Within r2SCAN, Au₅WZn₂ (space group Fmmm, No. 69) is found to have a V/N of 16 A^3/atom.

FeNbS₆Ta (space group P1, No. 1) was studied in BEEF-vdW, where its formation energy referenced to the Cm phases of FeTa₂S₆ and FeNb₂S₆ equals -0.400 meV/atom.

Within HSE06, the (100) surface of Ca4BiTe2Br (space group I4/mmm) (15.7 Å film) is found to have a calculated Eg^dir of 1.875 eV.

AgCa₃Ga₃Sn₂ (space group P-62m, No. 189) was studied in PBEsol, where its bulk modulus K equals 54 GPa.

The (10-10) surface of MgHfN2 (space group R-3m) (3.7 Å film) was studied in GAM, where its valence band maximum below the vacuum level equals 3.7 eV.

Within HSE12, the (0 0 1) surface of BiLaO₄ (space group C2/c, No. 15) (4.1 Å thick film) is found to have a valence band maximum below the vacuum level of 7.1 eV.

The (10-10) surface of PRhTi (space group P-62m, No. 189) (10.8 Å thick film) was studied in r2SCAN, where its DOS near EF (about ±0.2 eV) equals 0.878 states/eV per atom.

Within PBEsol, MoTaW₄ (space group P2₁/m, No. 11) is found to have a ΔEf of -0.1 eV/atom.

A (10-10)-oriented slab of GaLa₆Sn₂ (thickness ≈ 7 Å, indices referred to the ordered cell) was studied in LDA, where its DOS near EF (about ±0.2 eV) equals 1.390 states/eV per atom.

BaCoO₅Ru (space group C2/c, No. 15) was studied in PBEsol (remark: doubtful), where its calculated electronic band gap equals 0.0 eV.

Within PBEsol, Sc2Rh4ZnIn (space group C2/m) is found to have a DOS near EF (about ±0.4 eV) of 0.364 states/eV per atom.

Within OFR2, a neutral Ir vacancy in Ba2Ir2SnSi (space group P4mm) (24-atom cell) is found to have a DOS near EF (about ±0.4 eV) of 0.606 states/eV per atom.